Computed values

Formula; Symmetry; System; Method; Remark; Result
ScAgV2O7; C2, #5; Mo atom occupying a vanadium lattice site, 1/6 substitution; PBEsol+DMFT; -; "largest paramagnetic-state d-shell local moment at long times 0.768 μ_B; largest instantaneous d-shell magnetic moment 1.636 μ_B"
V5WRu4; P4/mmm; (110) surface, 4.2 Å film; r2SCAN+SOC; -; electron work function 4.64 eV
MgZr2Mo; P4/mmm, #123; neutral interstitial H, 32-atom simulation cell; DFT-PBEsol; -; mean density of states in a window of roughly ±0.4 eV centred on E_F 0.875 states/eV per atom
SrCa2Cu9; C2/m; (100) surface, 8.4 Å film; DFT-HSE06; doubtful: the k-mesh, or the interpolation on it, may be too coarse; mean density of states in a window of roughly ±0.2 eV centred on E_F 0.291 states/eV per atom
TiVO4; Pca21, #29; -; PBEsol+DMFT; -; "largest paramagnetic-state d-shell local moment at long times 0.940 μ_B; largest instantaneous d-shell magnetic moment 1.543 μ_B"
ZrSi2O6; C2/c; S substituting for O (site 3 of 3), 1 in 24; DFT-PBEsol; -; ΔE_sub 4.05 eV
Cu2HgSiSe2Te2; Fmm2; (110) surface, 14.8 Å film; DFT-r2SCAN; -; mean density of states in a window of roughly ±0.2 eV centred on E_F 0.555 states/eV per atom
Ti5ZnSb2; I4/mcm, #140; (1 0 1) face, d_slab = 11.4 Å; DFT (LDA); -; mean density of states in a window of roughly ±0.2 eV centred on E_F 1.139 states/eV per atom
HfTiN; P3m1; (11-20) surface, 12.4 Å film; DFT-PBEsol; -; surface energy γ 2.41 J/m^2
Pt2Cu4Al9; R3; Au substituting for Pt (site 2 of 2), 1 in 4; r2SCAN+SOC; -; mean density of states in a window of roughly ±0.4 eV centred on E_F 0.230 states/eV per atom
MnNi3Ga; C2/c, #15; -; DFT-PBEsol; -; minimum interatomic distance 2.450 Å
ordered InAs0.6Sb0.4; C2/m, #12; neutral antisite As on the In sublattice (site 1 of 3), 30-atom simulation cell; MVS; -; mean density of states in a window of roughly ±0.4 eV centred on E_F 0.401 states/eV per atom
MoPt4Ni3; C2/m, #12; neutral Ni vacancy (next to 4 Mo and 8 Pt), 32-atom simulation cell; vdW-DF2; doubtful; M_tot per cell 0.006 μ_B
TiVCrMn; F-43m, #216; neutral antisite Cr on the vanadium sublattice, 32-atom simulation cell; MS-PBEl; -; mean density of states in a window of roughly ±0.4 eV centred on E_F 1.165 states/eV per atom
ordered Sn0.5Ge0.5S2; I-4, #82; -; MS1; -; atomic volume 27.5 A^3/atom
Pt3Sn; P63/mmc, #194; (0001) face, d_slab = 9.2 Å; DFT-PBEsol; -; mean density of states in a window of roughly ±0.2 eV centred on E_F 0.730 states/eV per atom
ThNiSi; I41md; -; r2SCAN+rVV10; -; atomic volume 19.2 A^3/atom
ordered Sn0.25Ge0.75Se0.25Te0.75; Pm, #6; neutral Ge vacancy (site 2 of 3), 32-atom simulation cell; DFT-r2SCAN; -; "theoretical widest DOS gap near the Fermi level E_F 0.381 eV; theoretical E_LUMO − E_HOMO 0.000 eV"
MgSc2MoO6; R3; neutral Mg-on-Sc antisite (site 1 of 2), 40-atom cell; DFT-r2SCAN; -; "theoretical widest DOS gap near the Fermi level E_F 2.491 eV; theoretical E_LUMO − E_HOMO 0.000 eV"
Ru2GeSn; P4/mmm; -; DFT-r2SCAN; -; heat of formation -0.11 eV/atom
ordered AlP0.5As0.5; Pca21, #29; neutral antisite Al on the As sublattice, 32-atom simulation cell, with respect to the elemental phases; PET-OMat-S+D3(BJ) (machine-learned potential); -; formation energy E_f 2.33 eV
ordered Sb2S0.5Te2.5; Cm, #8; two-dimensional structure, 3L; rVV10; doubtful; electron affinity (EA) 4.53 eV
Sc2NiIn; P4/mmm, #123; (1 1 0) face, d_slab = 9.0 Å; DFT-r2SCAN; -; surface energy γ 1.18 J/m^2
CaY5Ag3; Amm2; -; DFT-PBEsol; -; atomic volume 26.6 A^3/atom